DFT results

We ran TASK on V_Si near the interface of HfO<sub>2</sub>/SiO<sub>2</sub> on Si(110) (at a depth of 2.8 Å in the Si from interface 1, between its upper (110) surface and SiO<sub>2</sub>, site bound to 4 Si) (remark: one site in one model; the same calculation in HSE06 missed its lab check) and found that its disproportionation energy U_eff for 2 D^q → D^(q+1) + D^(q−1), q = -1 is -0.45 eV.
When V_P near the interface of pseudomorphic In<sub>0.5</sub>Ga<sub>0.5</sub>P on GaAs(001) (0.7 Å into In<sub>0.5</sub>Ga<sub>0.5</sub>P from interface 1, local environment 3 Ga + 1 In) is calculated with r²SCAN (remark: one site in one model; not converged with the cell's size; the same calculation in HSE06 missed its lab check), the disproportionation energy U_eff for 2 D^q → D^(q+1) + D^(q−1), q = 0 is 0.11 eV and the disproportionation energy U_eff for 2 D^q → D^(q+1) + D^(q−1), q = -1 is 0.51 eV.
When O at an interstitial site in a-InGaZnO<sub>4</sub> (site whose relaxed q = 0 state is a peroxy group, bonds in Å: first O to Ga 1.88 and Zn 2.07, second O to Zn 2.00 and 2.22) is calculated with HSE06 (relaxed in HSE06) (remark: a learned potential made the glass; not checked against measurements, and a related check on crystals missed; one site in one model; includes a lasting rearrangement of the glass; a lower form of another sort isn't counted), the effective correlation energy U is -0.60 eV.
We ran HISS on a near-interface oxygen interstitial in SiO<sub>2</sub>/4H-SiC(11-20) (on the a-SiO<sub>2</sub> side, 0.6 Å from interface 1, bonds to Si: 2 at charge +2, 2 at charge -2) (remark: one site in one model; the defect moves or rebonds away from this site; the same calculation in HSE06 missed its lab check) and found that its disproportionation energy U_eff for 2 D^q → D^(q+1) + D^(q−1), q = +1 is -0.19 eV.
We ran r²SCAN on near-interface oxygen vacancy in a-ZrO<sub>2</sub>/a-SiO<sub>2</sub> (4.0 Å deep in the a-ZrO<sub>2</sub> layer measured from interface 2, bonded to 3 Zr) (remark: one site in one model; a nearby site is lower; a lower state of another sort isn't counted; a lower structure may be missing; the same calculation in HSE06 missed its lab check) and found that its disproportionation energy U_eff for 2 D^q → D^(q+1) + D^(q−1), q = +1 is 0.63 eV.
When self-trapped holes (a peroxide at charge +2) in amorphous Ga-Zn oxide (Ga:Zn = 1:2) (localized within a few Å of a VBM O site, initial d(O–Zn) = 1.94, 1.95, 1.99, 2.04 Å) is calculated with HISS (remark: a learned potential made the glass; not checked against measurements, and a related check on crystals missed; a single hole may be bound too weakly; one site in one model), the effective correlation energy U is -0.71 eV.
When interstitial nitrogen near the interface between amorphous Al<sub>2</sub>O<sub>3</sub> and the underlying amorphous InGaZn<sub>4</sub>O<sub>7</sub> (depth 1.7 Å in amorphous InGaZn<sub>4</sub>O<sub>7</sub> measured from interface 1, bonds to 1 Al and 2 O in the +3 charge state and to 1 O and 3 Zn in the -1 state) is calculated with HSE (remark: one site in one model; not converged with the cell's size; its depth differs with its charge; this method missed its lab check), the disproportionation energy U_eff for 2 D^q → D^(q+1) + D^(q−1), q = +2 is 1.52 eV and the disproportionation energy U_eff for 2 D^q → D^(q+1) + D^(q−1), q = +1 is -0.49 eV.